Within RPBE ΔSCF on r2SCAN+rVV10 geometries, an Ir atom (bonded to 9 C) of intact adsorbed (1,5-cyclooctadiene)(ethylcyclopentadienyl)iridium on Ir(111) with one fcc-bound O atom per four top-layer Ir atoms (2×2 periodicity) (coverage 0.98 per nm²) (remark: not checked against measurements; less sure for a transition metal in a compound) is found to have a core-level Ir 4f7/2 binding-energy shift (relative to Ir bonded to 9 C in gaseous Ir(EtCp)(cod), after adding the adsorbate-free surface's work function) of 0.66 eV.